First-principles data

With PBEsol, we obtain for the Zr4MnRh3(110) surface [#123] (11.4 Å slab) a work function φ of 4.04 eV.
With r2SCAN, we obtain for the Nb2CN(100) surface [#44] (7.4 Å slab) a work function φ of 4.05 eV.
With PBEsol, we obtain for a (110) film of IrCo2Al (about 7 Å thick, with Ga for the outermost Al) a work function φ of 5.05 eV.
With HSE03, we obtain for the Hf2Ni2Sn(101) surface [#136] (9.7 Å slab) a work function φ of 3.82 eV.
Calculations on the LaIr2In2(100) surface [#139] (6.4 Å slab) with PBEsol yield a work function φ of 4.09 eV.
With PBEsol, we obtain for a slab cut parallel to the (100) plane of MnCo4Ni4 (approximately 11 Å thick, indexed in the unit cell of the ordered structure) a work function φ of 4.57 eV.
Calculations on a slab cut parallel to the (110) plane of Nb4W3Mo4 (~9 Å thick, indexed on the ordered crystal's axes, outermost W replaced by Cr) with PBEsol yield a work function φ of 4.25 eV.
Calculations on the Zr6VGa2(10-10) surface [#189] (19.6 Å slab) with optB88-vdW yield a work function φ of 3.86 eV.
With LDA, we obtain for the (010) surface of Ga2PSb [C2/m] (7.3 Å film) a work function φ of 4.78 eV.
With r2SCAN, we obtain for the (11-20) surface of InSbSe2 [R-3m] (6.2 Å film) a work function φ of 3.92 eV.
Calculations on the Ag3Zn3Al2(010) surface [#12] (9.1 Å slab) with PBEsol yield a work function φ of 4.52 eV.
With r²SCAN+D3(BJ)-ATM, we obtain for the Sc3In2Te6(110) surface [#12] (17.8 Å slab) a work function φ of 4.81 eV.